DFT results

one-shot HSE06 on r²SCAN+rVV10 orbitals and geometries run on Pca2_1 Hf0.5Zr0.5O2 (100) slab in vacuum (6 cation layers), polar axis c, Hf and Zr in alternate planes, 1×2 cell, bare, doped with 1 Y for Hf and 1 interstitial H per 51 Å² cell, dopants in the outermost cation layer at the face with the lower vacuum level before doping (remark: not checked against measurements; the doped film is only metastable) finished: ΔE_sol for host + bixbyite Y2O3 + H2O → doped host + monoclinic HfO2 = -1.313 eV per Y
one-shot HSE06 on r²SCAN+rVV10 orbitals and geometries run on free-standing TiO2 in the rutile structure (P42/mnm, (110) slab, thickness = 6 cation layers), (2×1) slab cell, clean, 2 Y-for-Ti substitution and 1 V_O per 38 Å² surface unit cell, dopants in the surface cation plane (remark: not checked against measurements; includes a lasting rearrangement of the host) finished: solution energy (taking up bixbyite Y2O3 and giving off rutile TiO2) = 0.330 eV per Y
LDA on r²SCAN+rVV10 geometries run on Pca2_1 HfO2 (010) slab in vacuum (6 cation layers), polar axis c, 2×1 cell, bare, doped with 2 Y for Hf and 1 O vacancy per 53 Å² cell, dopants in the second cation layer at the face with the higher vacuum level before doping (remark: not checked against measurements) finished: dopant formation energy with bixbyite Y2O3 as source and monoclinic HfO2 as sink = -0.191 eV per Y, doping-induced change in the vacuum-level step (face with the higher undoped vacuum level minus face with the lower) = -0.44 eV